| Compound | Case | Functional | Remark | Electric quadrupole coupling constant C_Q of the O-17 nucleus [MHz] |
|---|---|---|---|---|
| amorphous indium gallium zinc oxide with an atomic ratio of In:Ga:Zn = 1:3:6 | O atom (bonded to 1 Ga and 3 Zn; 3.50 Å from the defect) at interstitial H (charge +1; as a hydroxyl; nearest metals Zn at 2.5 Å, Ga at 2.7 Å, In at 2.8 Å, Zn at 3.0 Å and Zn at 3.1 Å) | HSE06 on r²SCAN geometries | such values missed their lab check; a learned potential made the glass | -2.08 |